Simulation summary

gaseous Te(SiH3)2⁻, doublet, anion of: bis(silyl)tellurium / ωB97X-D3(BJ) / distance from the Te centre to the nearest ligand Si atom 2.419 Å / max. central atom-ligand distance d(Te-Si) 2.994 Å / Si–Te–Si valence angle 80 degrees